DFT results

w-indium nitride, [0001] axis strained uniaxially by -1% / GFN1-xTB (tight binding) / strain-induced change in total energy: 0.545 meV per atom / uniaxial tensile stress (negative in compression): -1.013 GPa
rock-salt lead telluride [Fm-3m], biaxial ε∥ = +1.5%, (001) plane / PET-OMat-S (machine-learned potential) / strain-induced change in total energy: 4.748 meV per atom / average in-plane stress (σxx + σyy)/2 (tensile > 0): 1.377 GPa
GaBPSb [P3m1], (0001) biaxial strain, ε∥ = +4.5%, ε⊥ = 0 / MACE-MPA-0+D3(BJ) (machine-learned potential) / strain-induced change in total energy: 45.59 meV per atom / average in-plane stress (σxx + σyy)/2 (tensile > 0): 7.211 GPa
γ-zirconium monohydride, shear strain of +0.75% between the [001] and [100] directions / PET-OMat-S (machine-learned potential) / strain-induced change in total energy: 0.135 meV per atom / τ_shear: 0.364 GPa
Al [Fm-3m], +1% uniaxial strain along [110], other dimensions held / PET-MAD-S 1.6 (machine-learned potential) / strain-induced change in total energy: 0.575 meV per atom / uniaxial tensile stress (negative in compression): 1.193 GPa
cubic ceria, biaxial ε∥ = +1%, (001) plane / GGA-PBEsol / strain-induced change in total energy: 2.875 meV per atom / average in-plane stress (σxx + σyy)/2 (tensile > 0): 3.891 GPa
rock-salt PbSe [Fm-3m], -2.4% biaxial strain in the (001) plane, other dimensions held / GGA-PBEsol / strain-induced change in total energy: 16.82 meV per atom / average in-plane stress (σxx + σyy)/2 (tensile > 0): -4.058 GPa
B1 potassium fluoride, biaxial ε∥ = +3%, (001) plane / PET-OMat-S (machine-learned potential) / strain-induced change in total energy: 6.645 meV per atom / average in-plane stress (σxx + σyy)/2 (tensile > 0): 1.631 GPa
antifluorite sodium sulfide [Fm-3m], biaxial ε∥ = +1.5%, (110) plane / LDA / strain-induced change in total energy: 2.116 meV per atom / average in-plane stress (σxx + σyy)/2 (tensile > 0): 0.994 GPa
GeSi3 [P-4m2], (001) biaxial strain, ε∥ = -2.4%, ε⊥ = 0 / GGA-PBEsol / strain-induced change in total energy: 16.31 meV per atom / average in-plane stress (σxx + σyy)/2 (tensile > 0): -5.542 GPa
cristobalite-type boron phosphate, biaxial ε∥ = +1%, (110) plane / MACE-MPA-0 (machine-learned potential) / strain-induced change in total energy: 1.123 meV per atom / average in-plane stress (σxx + σyy)/2 (tensile > 0): 1.611 GPa
AlBAs2 [R3m], (0001) biaxial strain, ε∥ = +1.6%, ε⊥ = 0 / MACE-MPA-0 (machine-learned potential) / strain-induced change in total energy: 4.740 meV per atom / average in-plane stress (σxx + σyy)/2 (tensile > 0): 2.441 GPa
AlGa2NAs2 [I-4m2], biaxial ε∥ = -1%, (001) plane / PET-OMAD-S+D3(BJ) (machine-learned potential) / strain-induced change in total energy: 1.273 meV per atom / average in-plane stress (σxx + σyy)/2 (tensile > 0): -1.208 GPa
Zn2SeTe [P-4m2], biaxial ε∥ = -2.4%, (001) plane / Stillinger-Weber (force field) / strain-induced change in total energy: 11.21 meV per atom / average in-plane stress (σxx + σyy)/2 (tensile > 0): -3.030 GPa
Pt [Fm-3m], +1.5% uniaxial strain along [110] / GFN1-xTB (tight binding) / strain-induced change in total energy: -1.892 meV per atom / uniaxial tensile stress (negative in compression): -0.923 GPa
antifluorite lithium selenide [Fm-3m], biaxial ε∥ = +1%, (111) plane / PBE+D3(BJ) / strain-induced change in total energy: 0.921 meV per atom / average in-plane stress (σxx + σyy)/2 (tensile > 0): 0.872 GPa